Computed values

Task: estimate the PET-OMat-S (machine-learned potential) result for Hf5In2N3 in R-3m, #166.
Answer: formation energy -1.20 eV atom⁻¹

Task: estimate the r²SCAN result for Sr2CaNbO6 in C2/m, #12.
Answer: formation energy -2.99 eV atom⁻¹

Q: What does r²SCAN give for ScAuSnS3 in Cmcm, #63?
A: The formation energy is -1.09 eV atom⁻¹.

Task: estimate the GGA-PBEsol result for Pd2Ni3In3 in P-62m.
Answer: formation energy -0.15 eV atom⁻¹

Q: What does PET-MAD-S 1.6+D3(BJ) (machine-learned potential) give for C3H5F5NNb in Pna21, #33?
A: The formation energy is -1.39 eV atom⁻¹.

Q: What does r²SCAN give for Cd6Se4TeS in C222, #21?
A: The formation energy is -0.72 eV atom⁻¹.

Task: estimate the GGA-PBEsol result for V2MoZrN4 in P-6m2, #187.
Answer: formation energy -1.07 eV atom⁻¹

Task: estimate the LDA result for Ti2VMoTe8 in Pmm2, #25 (remark: doubtful: it includes the strain energy of another functional's geometry).
Answer: formation energy -0.39 eV atom⁻¹

Q: What does MACE-MPA-0 (machine-learned potential) give for MnNi3 in I4/mmm?
A: The formation energy is -0.10 eV atom⁻¹.

Task: estimate the rev-vdW-DF2 result for ReW2S2Se4 in P3m1, #156.
Answer: formation energy -0.48 eV atom⁻¹

Task: estimate the HSE result for Nb3Si2 in P4/mbm, #127.
Answer: formation energy -0.78 eV atom⁻¹

Q: What does LDA give for InGaMgO4 in R3m, #160?
A: The formation energy is -2.22 eV atom⁻¹.

Q: What does r²SCAN give for In3PSb2 in P4/mmm, #123?
A: The formation energy is 0.20 eV atom⁻¹.

Q: What does HSE give for YGaCl6 in R-3, #148?
A: The formation energy is -1.73 eV atom⁻¹.

Q: What does rev-vdW-DF2 give for Sb3Se3O2 in I4/mmm, #139?
A: The formation energy is -0.67 eV atom⁻¹.

Q: What does PET-OMat-S (machine-learned potential) give for ZrNi4Au4 in I4/mmm?
A: The formation energy is -0.12 eV atom⁻¹.

Q: What does rev-vdW-DF2 give for PtNb2Te6 in C2/m?
A: The formation energy is -0.40 eV atom⁻¹.

Task: estimate the r²SCAN+D3(BJ) result for TiSn2NbTe8 in P3m1, #156.
Answer: formation energy -0.36 eV atom⁻¹

Q: What does GGA-PBEsol give for YbAu3B2 in P6/mmm (remark: doubtful: two programs disagree under PBEsol)?
A: The formation energy is 0.05 eV atom⁻¹.

Q: What does GGA-PBEsol give for A15 Cr3Ge?
A: The formation energy is -0.17 eV atom⁻¹.

Task: estimate the r²SCAN result for thortveitite-type Sc2Ge2O7.
Answer: formation energy -2.79 eV atom⁻¹

Task: estimate the HSE result for CsRbAgBi in P21/m.
Answer: formation energy -0.39 eV atom⁻¹

Q: What does LDA give for CoPt2Cu3 in Pmmm, #47?
A: The formation energy is -0.06 eV atom⁻¹.

Q: What does r²SCAN+D3(BJ) give for C5H5NTe3 in P-1?
A: The formation energy is 0.29 eV atom⁻¹.